DFT-PBE predicts that a two-dimensional crystal of Ge₆As₅P has an alloy formation energy referenced to the corresponding GeP and GeAs sheets of 1.38 meV per atom.